First-principles data

Formula & Symmetry & System & Functional & Calculated energy gap [eV] \\
\hline
CdHgZnS3 & P3m1 & - & hybrid DFT (HSE06) & 1.55 \\
ordered LaSn0.25Ge0.75 & Cm, #8 & -1% biaxial strain parallel to (010) & HSE12s & 0.00 \\